First-principles data

According to r²SCAN + SOC, holes in the valence band of stannite-type SnHgCu2Se4 (remark: The undoped crystal's own electrons and holes change the coefficient by 10 μV/K or more up to 10¹⁹ per cm³ at 300 K, up to 10²⁰ at 600 K and up to 10²⁰ at 900 K, and the second set's often at heavier doping and lower temperature too. Those values, of which some even have their sign reversed, hang on the gap, and on giving electrons and holes the same relaxation time. r2SCAN can close a real gap) has a peak τ-scaled power factor σS²/τ at room temperature of 12 ×10¹⁰ W/(m K² s), a peak τ-scaled power factor σS²/τ at 600 K of 36 ×10¹⁰ W/(m K² s) and a peak τ-scaled power factor σS²/τ at 900 K of 58 ×10¹⁰ W/(m K² s).